orthorhombic Mg1 S5 Zn4 (100) surface (Imm2), 3.8 Å film by r2SCAN+D4 -> CBM depth below vacuum 2.97 eV